Computed values

AlGa3N4 (Pm-3m) / GGA-PBE (remark: doubtful: it includes the strain energy of another functional's geometry) / mixing energy relative to AlN and GaN in the Fm-3m structure: 27.47 meV atom⁻¹